Compound	System	Method	Remark	⁷¹Ga quadrupole coupling C_Q (eQV_zz/h) [MHz]	Electric-field-gradient (EFG) asymmetry η
amorphous InGaZnO4	Ga atom (bonded to 4 O; 2.51 Å from the defect) at interstitial H (charge -1; as a hydroxyl; nearest metals Zn at 2.4 Å, Zn at 2.5 Å, Ga at 2.5 Å, Ga at 2.5 Å and In at 2.8 Å)	r²SCAN	such values missed their lab check; a learned potential made the glass; metals trap two of the electrons, and in HSE06 such forms are almost never as stable as charge +1	12.1	0.44